First-principles data

Compound & Space group & Theory & a-axis lattice constant [Å] & b [Å] & c [Å] & Crystal density [g/cm³] & Mean nearest-neighbour (NN) spacing [Å] & β angle of the conventional unit cell [°] \\
\hline
AgAlGeS4 & C2, monoclinic & HSE06 & 8.078 & 9.907 & 12.66 & 3.482 & 2.255 & 108.5 \\